First-principles data

1. Ba2YTaO6 (Fm-3m), Ta on Y's site: r²SCAN with HSE06 band edges (remark: The perfect crystal gains by a distortion that a defect or a carrier set off in another calculation, so it is probably unstable at 0 K, and these numbers are for the undistorted form) unpaired electron count at charge +2 0.00, unpaired electron count at charge +1 1, unpaired electron count at charge -1 3